Simulation summary

We ran hybrid DFT (HSE06) on a stack of amorphous HfO₂ between TiN(111) electrodes with 5.2 extra O atoms/nm² (the stack's interface 1) (remark: one small model of the interface; run without spin; this method failed its lab check on electron barriers) and found that its hole barrier from the Fermi level to the oxide's VBM is 4.97 eV.